When a Si dangling bond (backed by two Ge and one Si) with added OH near the interface of HfO2/SiO2 on Si0.75Ge0.25(001) strained to Si (0.6 Å into Si₀.₇₅Ge₀.₂₅ from interface 4, bottom Si₀.₇₅Ge₀.₂₅ (001) face / SiO₂) is calculated with HISS (remark: one site in one model; the site was built around H, so may be tight; a lower structure may be missing; not checked against measurements), the passivation reaction energy (negative if exothermic) exchanging atoms with O2 molecules and H2 molecules (Fermi level at mid-gap of Si0.75Ge0.25) is -4.08 eV and the passivation reaction energy (negative if exothermic) from H2O, releasing 1/2 H2 (Fermi level at mid-gap of Si0.75Ge0.25) is -1.32 eV.
When W (tungsten) [No. 229] (stretched along [111], otherwise unconstrained) is calculated with DFT-r2SCAN, the transverse strain ε_⊥ orthogonal to [11̄0] and the load under an applied tensile strain of 15% is -3.9 %, the transverse strain ε_⊥ orthogonal to [11̄0] and the load under an applied tensile strain of 17.5% is -4.4 %, the transverse strain ε_⊥ orthogonal to [11̄0] and the load under an applied tensile strain of 20% is -4.9 %, the transverse strain ε_⊥ orthogonal to [11̄0] and the load under an applied tensile strain of 22.5% is -5.3 %, the transverse strain ε_⊥ orthogonal to [11̄0] and the load under an applied tensile strain of 25% is -5.8 % and the transverse strain ε_⊥ orthogonal to [11̄0] and the load under an applied tensile strain of 27.5% is -6.4 %.
We ran r2SCAN-D4//ωB97X-D3(BJ) on the gas-phase dissociation Ge(OH)(dmamp) → Ge(dmamp) + OH (dmamp: 1-dimethylamino-2-methyl-2-propoxo) (remark: not checked against measurements) and found that its BDE at 0 K is 4.32 eV.
We ran DFT-HSE06 on O vacancy in amorphous In–Ga–Zn–O with a cation ratio In:Ga:Zn of 4:2:3 (168-atom supercell, sample 6, E_F at the CBM, referenced to ½O₂) (remark: a learned potential made the glass; not checked against measurements; corrected for the glass's own relaxation) and found that its minimum formation energy among the sites for charge +2 is 1.95 eV.